DFT results

Within HSE, CsTlNpF₆ (space group P312, #149) is found to have a computed E_g^dir of 4.12 eV.